First-principles data

Ni3Si (Pm-3m), gallium impurity atoms dissolved, chemical potentials bounded by the elemental phases or spontaneous vacancy formation, competing compounds not considered by DFT (r2SCAN) (remark: this method missed its lab check; this route is in doubt) => activation energy for Ni-vacancy-mediated diffusion at equilibrium under Ni-rich conditions, referenced to the most stable site 3.75 eV, activation energy for Ni-vacancy-mediated diffusion at equilibrium under Si-rich conditions, referenced to the most stable site 1.88 eV
Ni2Si (Pnma), dissolved Fe, rich limits set by the pure elements or spontaneous vacancies, ignoring other compounds by PBEsol on r2SCAN geometries (remark: the same calculation in r2SCAN missed its lab check) => activation energy for Ni-vacancy-mediated diffusion at equilibrium under Ni-rich conditions, referenced to the most stable site 2.91 eV, activation energy for Ni-vacancy-mediated diffusion at equilibrium under Si-rich conditions, referenced to the most stable site 1.65 eV
Al3Ni2 (P-3m1), potassium impurity atoms dissolved, chemical potentials bounded by the elemental phases or spontaneous vacancy formation, competing compounds not considered by DFT (r2SCAN) (remark: this method missed its lab check; this route is in doubt) => activation energy for Ni-vacancy-mediated diffusion at equilibrium under Ni-rich conditions, referenced to the most stable site 5.07 eV, activation energy for Al-vacancy-mediated diffusion at equilibrium under Ni-rich conditions, referenced to the most stable site 2.19 eV, activation energy for Ni-vacancy-mediated diffusion at equilibrium under Al-rich conditions, referenced to the most stable site 1.16 eV, activation energy for Al-vacancy-mediated diffusion at equilibrium under Al-rich conditions, referenced to the most stable site 3.61 eV